Simulation summary

formula & symmetry & case & method & RMS displacement of Ba along one axis at 298 K (r2SCAN+rVV10) [Å] \\
\hline
BaRb₃SbTe & P-6m2 & element: Ba & r2SCAN+rVV10, harmonic & 0.177 \\